First-principles data

C9H7N5 (P-1) by HSE06+D3 -> a 5.685 Å, lattice constant b 7.225 Å, lattice parameter c 11.29 Å, density 1.426 g cm⁻³, mean nearest-neighbour distance 1.163 Å, minimum first-shell distance around H 1.078 Å
CaZnO2 (Pmmn) by PBEsol -> a 3.173 Å, lattice constant b 4.650 Å, lattice parameter c 6.281 Å, density 4.926 g cm⁻³, mean nearest-neighbour distance 2.167 Å, minimum first-shell distance around Zn 2.097 Å
La3Pt3InGaSn (Pm), -4.5% biaxial strain in the (100) plane by r²SCAN -> a 7.787 Å, lattice constant b 4.000 Å, lattice parameter c 7.252 Å, density 10.80 g cm⁻³, mean nearest-neighbour distance 2.805 Å, minimum first-shell distance around In 2.819 Å
SrCa5Pt3Li3 (Cm), at 0.5 GPa by r²SCAN -> a 7.376 Å, lattice constant b 12.79 Å, lattice parameter c 7.508 Å, density 4.441 g cm⁻³, mean nearest-neighbour distance 2.755 Å, minimum first-shell distance around Li 2.438 Å